Calculated properties

orthorhombic MnFe₂Si₃ (manganese iron silicide) in Cmmm by PBEsol -> lowest optical phonon at the zone centre (negative if imaginary) 199.3 cm⁻¹
stannite Cu₂CoSnSe₄ by PBEsol -> formation energy -0.2 eV/atom
Zr2FeRh in P4/mmm by LAK -> density of states within about 0.2 eV of the Fermi level 0.620 states/eV per atom, mean Fermi velocity 3.976 10⁵ m/s, spin polarisation near the Fermi level 21.13 %, largest spin moment on one atom 2.094 μB
tetragonal LaRu₂In₂C (lanthanum ruthenium indium carbide) in P4/mmm by PBEsol -> lowest optical phonon at the zone centre (negative if imaginary) 59.95 cm⁻¹
rhombohedral Cl6 Cu2 Ge1 in R3̄ by r²SCAN+D3(BJ) (remark: without LO-TO splitting) -> highest zone-center phonon frequency 294 cm-1
rhombohedral ordered Ba₀.₅Ca₀.₅F in R3̄m by LDA -> shear modulus (Hill average) 19.45 GPa, Young's modulus (Hill average) 52.10 GPa, elastic constant C11 84.24 GPa, elastic constant C12 42.56 GPa, elastic constant C13 37.32 GPa, elastic constant C33 83.65 GPa
tetragonal ordered Cs₀.₅Rb₀.₅In₀.₅Ga₀.₅O₂ in I4̄ by LDA -> mean electron effective mass 0.34 m_e
monoclinic Br2 F2 K2 Ni1 in C2/m by PBEsol+U (remark: doubtful) -> mean electron effective mass 2.38 m_e
trigonal Re1 Se3 Te1 W1 in P3m1 by rVV10 -> volume 22 Å³/atom
Ca2SnGeTe4 in P2/m by HSE06 -> calculated smallest direct gap 1.588 eV
orthorhombic Ti₂VMoN₂ (titanium vanadium molybdenum nitride) in Imm2 by LDA -> density of states within about 0.2 eV of the Fermi level 0.733 states/eV per atom
monoclinic Sr₂HfZr₂O₈ (strontium hafnium zirconium oxide) in C2/m by rVV10 (remark: doubtful: it includes the strain energy of another functional's geometry) -> energy of mixing from Sr2Hf3O8 and Sr2Zr3O8 in the C2/m structure -2.671 meV/atom
AuZn2Ga in P4/mmm by HSE06 -> volume 16 Å³/atom
tetragonal Pd₄AuGaP (palladium gold gallium phosphide) in P4/mmm by r2SCAN -> volume 15 Å³/atom
orthorhombic C3 Hf1 N1 Ti3 in Amm2 by HSE06 -> density of states within about 0.2 eV of the Fermi level 0.163 states/eV per atom
orthorhombic RbTlCu₂I₄ (rubidium thallium copper iodide) in I222 by r²SCAN0 -> calculated band gap 4.6 eV